First-principles data

compound  system  theory  remark  Zn 1s XPS binding energy shift (initial-state approximation) referenced to the mean of all Zn sites in the defect-free film [eV]  Zn 1s BE shift (initial state only, same atom, defective minus pristine) [eV]
amorphous InGaZnO4  Zn atom (bonded to 5 O; 3.22 Å from the defect) at an O vacancy holding one H (charge +1; as H on metal; the missing O was bonded to 2 Ga and 1 Zn; nearest metals Ga at 1.8 Å, Zn at 2.0 Å, Ga at 2.8 Å, Zn at 3.2 Å and In at 3.3 Å)  DFT (r2SCAN)  not checked against measurements; a learned potential made the glass; without the cell's charged background, about 0.2 eV higher per unit of positive charge; with the core hole its sign may differ  -0.20  -0.04